HSE06 gives the Si_C defect in AlCHf3N (space group P-3m1) (sublattice concentration 1/8) (remark: doubtful: it includes the strain energy of another functional's geometry) an energy of substitution of 3.79 eV.

rev-vdW-DF2 predicts that Bi substituting for Ti in TiAl2 (space group I41/amd) (1 in 8) (remark: doubtful: it includes the strain energy of another functional's geometry) has an energy of substitution of 3.66 eV.

r²SCAN predicts that the Li_Pd defect (next to 2 Mn, 2 Ni and 8 Pd) in MnNiPd6 (space group P4/mmm) (sublattice concentration 1/24) (remark: doubtful: the cells may be in different spin or electronic states, so their differences needn't come from the stated change) has an energy of substitution of -0.77 eV.

HSE06 gives the As_P defect (site 3 of 3) in Al2Ga6N5P3 (space group Cm) (sublattice concentration 1/6) an energy of substitution of 0.75 eV.